DFT results

* TiSnSSe₃ [Cm], 2D sheet, 1 layer: MACE-MPA-0 (machine-learned potential) (remark: doubtful: it includes the strain energy of another functional's geometry) E_form -0.71 eV per atom
* CmAs, thin (001)-oriented layer, about 12 Å thick, with Y for the outermost Cm: DFT-r2SCAN magnetization M 1.75 Bohr magnetons per atom